{"compound": "In4AsP3", "space_group": "P-43m", "system": "interstitial Fe, an ordered alloy, with the pure elements as reservoirs", "method": "r2SCAN+rVV10 with HSE06 band edges", "remark": "a lower state may be missing; not checked against measurements", "energy of defect formation with the Fermi level at the gap centre [eV]": 1.80, "defect charge state q (EF at midgap) [e]": 1}
{"compound": "rhombohedral yttrium oxyfluoride", "system": "Pt interstitial, Δμi = 0 for all elements, relative to the elemental phases", "method": "HSE06", "remark": "a lower state may be missing; a hybrid suits this metal reservoir poorly; not checked against measurements", "energy of defect formation with the Fermi level at the gap centre [eV]": 5.65, "defect charge state q (EF at midgap) [e]": 0.00, "formation energy at the VBM for charge state +4 [eV]": -4.09, "formation energy at the VBM for charge state +2 [eV]": -0.56, "formation energy at the VBM for charge state 0 [eV]": 5.65}
{"compound": "ordered GeSe0.75S0.25", "space_group": "P-1, #2", "system": "Ba substitutional on Ge, ordered alloy, site 2i, nearest neighbors S ×1 and Se ×2, mean distance 2.53 Å, μ set to pure-element values", "method": "HSE06", "remark": "not checked against measurements", "energy of defect formation with the Fermi level at the gap centre [eV]": -3.67, "defect charge state q (EF at midgap) [e]": 0.00, "formation energy at the VBM for charge state 0 [eV]": -3.67}
{"compound": "Bi3SbTe6", "space_group": "R-3m, #166", "system": "S substitutional on Te, chemically ordered alloy, 6c lattice site, 3-fold coordinated by Bi at an average of 3.07 Å, atoms exchanged with the pure elemental phases", "method": "rev-vdW-DF2 with HSE06 band edges", "remark": "not checked against measurements", "energy of defect formation with the Fermi level at the gap centre [eV]": -0.06, "defect charge state q (EF at midgap) [e]": 0.00}
{"compound": "rhombohedral Bi2Se3", "space_group": "R-3m", "system": "B on Bi's site, with the pure elements as reservoirs", "method": "rev-vdW-DF2 with HSE06 band edges", "remark": "not checked against measurements", "energy of defect formation with the Fermi level at the gap centre [eV]": 1.70, "defect charge state q (EF at midgap) [e]": 0.00}
{"compound": "t-tellurium", "system": "Mg interstitial, Δμi = 0 for all elements, relative to the elemental phases", "method": "HSE06", "remark": "an unsure finite-size correction; a lower state may be missing; not checked against measurements", "energy of defect formation with the Fermi level at the gap centre [eV]": -0.24}
{"compound": "rhombohedral BaTiO3", "space_group": "R3m", "system": "Sc on Ba's site, with the pure elements as reservoirs", "method": "HSE06", "remark": "a hybrid suits this metal reservoir poorly; not checked against measurements", "energy of defect formation with the Fermi level at the gap centre [eV]": -0.72, "defect charge state q (EF at midgap) [e]": 1, "formation energy at the VBM for charge state +1 [eV]": -2.80, "formation energy at the VBM for charge state 0 [eV]": 0.76}
{"compound": "rock-salt lead selenide", "space_group": "Fm-3m, #225", "system": "Ru substitutional on Pb, Δμi = 0 for all elements, relative to the elemental phases", "method": "HSE06", "remark": "a hybrid suits this metal reservoir poorly; not checked against measurements", "energy of defect formation with the Fermi level at the gap centre [eV]": 2.04, "defect charge state q (EF at midgap) [e]": 1, "formation energy at the VBM for charge state +1 [eV]": 1.68, "formation energy at the VBM for charge state 0 [eV]": 2.09}
{"compound": "ordered Ga0.25Al0.75P", "space_group": "P-43m, #215", "system": "Li interstitial, atomically ordered alloy, each species in equilibrium with its pure elemental phase", "method": "rev-vdW-DF2 with HSE06 band edges", "remark": "a lower state may be missing; not checked against measurements", "energy of defect formation with the Fermi level at the gap centre [eV]": -0.44, "defect charge state q (EF at midgap) [e]": 1}
{"compound": "Zn2SnO4", "space_group": "P4122", "system": "Se on O's site, on the 8d site with 3 Zn + 1 Sn neighbours at a mean 2.04 Å, with the pure elements as reservoirs", "method": "rev-vdW-DF2 with HSE06 band edges", "remark": "not checked against measurements", "energy of defect formation with the Fermi level at the gap centre [eV]": 3.94, "defect charge state q (EF at midgap) [e]": 0.00}
{"compound": "rhombohedral perovskite lanthanum aluminate", "system": "Li substitutional on Al, Δμi = 0 for all elements, relative to the elemental phases", "method": "rev-vdW-DF2 with HSE06 band edges", "remark": "not checked against measurements", "energy of defect formation with the Fermi level at the gap centre [eV]": 3.63, "defect charge state q (EF at midgap) [e]": -2}
{"compound": "bixbyite indium oxide", "space_group": "Ia-3, #206", "system": "Sr substitutional on In, at the 8a Wyckoff position, CN = 6 (O), d_avg = 2.18 Å, Δμi = 0 for all exchanged species, referenced to the pure elements", "method": "HSE06", "remark": "not checked against measurements", "energy of defect formation with the Fermi level at the gap centre [eV]": -0.20, "defect charge state q (EF at midgap) [e]": -1, "formation energy at the VBM for charge state +1 [eV]": -0.70, "formation energy at the VBM for charge state -1 [eV]": 1.11}
{"compound": "c-boron nitride", "system": "Pb substitutional on B, Δμi = 0 for all elements, relative to the elemental phases", "method": "HSE06", "remark": "not checked against measurements", "energy of defect formation with the Fermi level at the gap centre [eV]": 14.53, "defect charge state q (EF at midgap) [e]": 1, "formation energy at the VBM for charge state +1 [eV]": 11.63}
{"compound": "A-lanthanum oxide", "system": "Fe substitutional on La, Δμi = 0 for all elements, relative to the elemental phases", "method": "rev-vdW-DF2 with HSE06 band edges", "remark": "not checked against measurements", "energy of defect formation with the Fermi level at the gap centre [eV]": 6.09, "defect charge state q (EF at midgap) [e]": 0.00}
{"compound": "LiNbO3-type lithium tantalate", "system": "Sc substitutional on Li, Δμi = 0 for all elements, relative to the elemental phases", "method": "r2SCAN with HSE06 band edges", "remark": "not checked against measurements", "energy of defect formation with the Fermi level at the gap centre [eV]": -4.38, "defect charge state q (EF at midgap) [e]": 2}
{"compound": "zinc-blende CdTe", "space_group": "F-43m", "system": "interstitial Cu, with the pure elements as reservoirs", "method": "r2SCAN+rVV10 with HSE06 band edges", "remark": "a lower state may be missing; not checked against measurements", "energy of defect formation with the Fermi level at the gap centre [eV]": 0.98, "defect charge state q (EF at midgap) [e]": 1}